[r²SCAN with semicore states] amorphous InGaZnO4 of low density (4.75 g/cm³), O atom (bonded to 2 Ga and 1 Zn at 1.87 to 1.99 Å), defect-free, quenched sample 7 (remark: such values missed their lab check; a learned potential made the glass): ¹⁷O quadrupole coupling constant (C_Q) = 4.76 MHz
[r²SCAN+rVV10] coherently strained Ag on Rh(110) (remark: this method missed its lab check on wetting; the slab's magnetism may be an artefact): film growth energy per atom for ML 1 with unstrained bulk metal as the reference (negative sign = wetting) = -0.44 eV, formation energy per atom of monolayer 2 relative to the unstrained bulk metal = -0.02 eV, formation energy per atom of monolayer 3 relative to the unstrained bulk metal = 0.05 eV, Δγ = (EML/sub − E_sub − N E_bulk)/A = -0.70 J/m^2, binding energy per atom of the first monolayer relative to free atoms (positive = bound) = 3.61 eV, energy per atom for the first ML to go subsurface, under the outermost substrate layer = 1.27 eV
[r²SCAN+rVV10] a-SiO2 with a free-OH surface coverage of 1.4 groups/nm², etch step (*O)3Si(OH) + HCl(g) → (*O)3SiCl + H2O(g) (HCl replacing OH), Si site, reactant r(Si-O) = 1.62, 1.63, 1.65, 1.66 Å, rupture of the 1.62 Å bond, A_cell = 1.45 nm² (remark: one patch of a glass that a learned potential made; one site of one small amorphous model; the surface is metastable, as it has a lower form): vacuum-referenced highest occupied eigenvalue of the slab prior to the step = -8.00 eV, lowest unoccupied level of the slab relative to the vacuum level before reaction = -2.22 eV, vacuum-aligned highest occupied level of the product slab, free of gaseous products = -7.95 eV, lowest unoccupied eigenvalue of the reacted slab, referenced to the vacuum level, with no gas-phase products present = -2.17 eV
[PBE0-D3(BJ)] gas-phase reaction BiMe2(OEt) → BiMe2 + OEt (remark: not checked against measurements): bond-breaking enthalpy at 298 K = 234.9 kJ/mol, molar reaction entropy Δ_rS_m at 298 K and 1 bar = 180 J/(mol K)
[transition-state theory on optB88-vdW//r²SCAN+rVV10] β-Si3N4(0001) terminated with 6.0 Cl/nm² and 6.0 NH/nm², reaction Cl* + aniline → NHPh* + HCl, 1.50 nm² slab cell, gas phase at 10 Pa (remark: r2SCAN+rVV10 missed its lab check on sticking probabilities): log₁₀ of the net reaction rate per surface site (s⁻¹) at 150 °C, side reactions ignored = -16.9, log₁₀ of the net reaction rate per surface site (s⁻¹) at 250 °C, side reactions ignored = -14.0, log₁₀ of the net reaction rate per surface site (s⁻¹) at 350 °C, side reactions ignored = -12.0, log₁₀ of the net reaction rate per surface site (s⁻¹) at 450 °C, side reactions ignored = -10.5
[rev-vdW-DF2] a parallel bilayer of WSe2 sliding from AbA BcB to AbA CaC stacking, under a vertical pressure of 1 GPa, sites lettered from the bottom, anions in capitals (remark: not checked against measurements): lattice constant a (taken from the isolated layer and kept fixed) = 3.299 Å, change in the electrostatic potential step (top vacuum minus bottom vacuum) = 134.4 mV, half the magnitude of the change in 2D out-of-plane polarization on switching = 0.595 pC/m, second-order 2D elastic constant C11 of a single sheet = 124.9 N/m, second-order 2D elastic constant C12 of a single sheet = 22.6 N/m
[harmonic transition-state theory on r²SCAN+rVV10//rev-vdW-DF2] the reaction OCHNCHO* + O* → OCHNCO* + OH* on Cu(111) (remark: the same calculation in rev-vdW-DF2 missed its lab check on barriers): log10 of the forward rate constant in s⁻¹ at 200 °C, per site at unit coverages = -2.5, log10 of the forward rate constant in s⁻¹ at 300 °C, per site at unit coverages = 0.3, log10 of the forward rate constant in s⁻¹ at 400 °C, per site at unit coverages = 2.2, log10 of the backward rate constant in site⁻¹ s⁻¹ at 300 °C and unit coverages = 2.2
[PBE0-D3(BJ)/SMD//B3LYP-D4 with 12 explicit outer waters] dissociation of aqueous [WO2F(OH)(H2O)2] into H⁺ and [WO2F(OH)2(H2O)]⁻ (remark: the same calculation in ωB97M-V/SMD missed its lab check; the method's mean absolute error on like measurements is 2.2 log units): −log₁₀ Ka (T = 25 °C) = 0.1
[r²SCAN+rVV10] silicon (100) surface in the 2×1 reconstruction with one hydrogen atom at each end of every dimer, etch step (*Si)2(*SiH)SiH + F2(g) → (*Si)(*SiH)SiHF + *SiF (F2 breaking the Si-Si back bond; biaxially strained by +2%), simulation box with 1.23 nm² in-plane area: length of the new Si-F bond in the product (shorter of two) = 1.60 Å, length of the new Si-F bond in the product (longer of two) = 1.63 Å
[r²SCAN on HSE06 geometries] monoclinic zirconium dioxide, F_O–Va_O pair, charge 0, spin 1/2, on the O site with 4 Zr at a mean 2.21 Å and the O site with 3 Zr at a mean 2.09 Å, about C1 symmetry, nucleus: O with 4 Zr at 2.13 to 2.31 Å, 3.95 Å from the atom with the most spin: CQ(¹⁷O) = -1.26 MHz, integrated spin magnetization in the atom's Voronoi volume = 0.039 electrons
[PBEsol on rescaled r²SCAN geometries] titanium nitride (Fm-3m), isolated [110] wire in vacuum, 0.75 nm in diameter,, 14 atoms/cell, cell formula Ti7N7: max. site magnetic moment = 0.55 μ_B, lowest site magnetic moment (largest moment taken as positive) = -0.02 μ_B, Σμ_i over all atoms in the 14-atom cell = 1.35 μ_B
[r²SCAN+rVV10] Cr(CO)6 adsorbed on hydroxylated α-Al2O3(0001), with 15.3 bridging OH per nm², coverage 0.73 per nm², intact (remark: not checked against measurements): E_ads (negative for stable adsorption) = -0.45 eV
[r²SCAN ΔSCF on r²SCAN+rVV10 geometries] clean Mo(110) surface, Cl atom (in Cl2Ti; bonded to Ti, and to Mo of the surface) of the adsorbed product of the step TiCl3* → TiCl2* + Cl* (earlier: TiCl4 dissociates at its bond to Cl), areal coverage of 0.89 per square nanometer (remark: not checked against measurements; the product may have lower forms): Cl 2p3/2 binding energy shift relative to Cl bonded to Ti in gas-phase TiCl4 (work function of the adsorbate-free surface added) = -2.41 eV, initial-state contribution to the Cl 2p3/2 core-level shift relative to Cl bonded to Ti in gas-phase TiCl4, with the work function of the adsorbate-free surface added = -0.04 eV, screening term in ΔEB(Cl 2p3/2) relative to Ti-bound Cl in TiCl4(g), with the adsorbate-free work function φ added to the Fermi-referenced EB = -2.37 eV
[r²SCAN molecular dynamics] Si2N2O, recoiling O atom, sinoite structure, axes c < b < a, bonded to 2 Si, 200-atom cell at 0 K, kicked along [-0.25 0.08 -1], 75° from pointing at a bonded neighbour, on a line that passes 0.5 Å from the Si atom 4.8 Å ahead, one trajectory after a recoil of 10.9 eV: recoil atom kinetic energy after 28.46 fs = 0.80 eV, recoil atom kinetic energy after 43.97 fs = 0.49 eV, recoil atom kinetic energy after 61.51 fs = 0.22 eV, recoil atom kinetic energy after 93.09 fs = 0.20 eV, recoil atom kinetic energy after 138.7 fs = 0.08 eV, recoil atom kinetic energy after 208.87 fs = 0.16 eV
[rev-vdW-DF2] H2O/t-MoSi2(112) (Si-terminated): shortest adsorbate-to-substrate O–Si bond distance = 2.12 Å, O-H bond length of the adsorbed species = 0.98 Å
[ωB97X-D3(BJ)] gaseous Si(CH2SiMe3)F3⁺, doublet, cation of: trifluoro(trimethylsilylmethyl)silane: integrated spin density on each F atom (Hirshfeld partitioning) = 0.00
[optB88-vdW//rev-vdW-DF2] NH3* → NH2* + H* on Ru(0001) precovered with 5.9 NH/nm², slab area 1.02 × 10⁻¹⁴ cm² per cell (remark: not checked against measurements; the layer rearranges into a lower form than its reference): reaction energy with each species adsorbed separately = -0.11 eV
[ωB97M-V/SMD//B3LYP-D4] second transition state in the aqueous cleavage of the Si-Si bond of SiH2(OH)-SiH2F (a cluster model of silicon) by OH⁻, 3 further explicit waters, etchant at 1 mol/L, associative path; at this point: Si-Si breaks: Si-Si WBO (bond to leaving group) = 0.37, intrinsic atomic orbital partial charge on the central silicon atom = 1.25 e, q_IAO(leaving Si) = 0.31 e
[RPBE//rev-vdW-DF2] adsorbed O3 on Rh(111) with preadsorbed O at 6.0 atoms/nm², slab area 1.01 × 10⁻¹⁴ cm² per cell (remark: the same calculation in rev-vdW-DF2 missed its lab check on clean surfaces; an adsorbed state may be short-lived; it may split as it lands): adsorption energy (negative values indicate binding) = -1.22 eV
[HISS + transition-state theory with a kT/h prefactor] near-interface O vacancy in Al2O3/GaN(0001), 0.8 Å into the amorphous Al2O3 from interface 1, the Ga face, (0001), of GaN against Al2O3, total charge 0, reaction: the O vacancy + H2 → 2 H on its cations (remark: one path at one site in one model; not checked against measurements): base-10 logarithm of the zero-point-corrected forward rate in s⁻¹ at 125 °C = -2.8, base-10 logarithm of the zero-point-corrected forward rate in s⁻¹ at 400 °C = 3.9, log10 of the ZPE-corrected reverse rate constant in s⁻¹ at 125 °C = -15.8, log10 of the ZPE-corrected reverse rate constant in s⁻¹ at 400 °C = -3.9
[transition-state theory on r²SCAN+rVV10] amorphous HfO2 with 6.7 OH per nm², reaction Hf(NMe2)4 → HfC8H24N4(H)* (in which the surface's O-H bond parts, with what it took from the surface in brackets; Hf(NMe2)4 = tetrakis(dimethylamido)hafnium) at a full inhibitor layer of methanesulfonic acid (bound by MeSO3H + OH* → CH3SO3* + H2O; 4.2 per nm²), 1.19 nm² cell, gas at 10 Pa (remark: not checked against measurements; one patch of a glass that a learned potential made; other bonds change too; with estimated vibrations): log10(ν / s⁻¹) of the reaction out of the adsorbed state at 250 °C = 15.5, common logarithm of the forward reaction rate coefficient (per second, from the adsorbed state) at 250 °C = -0.4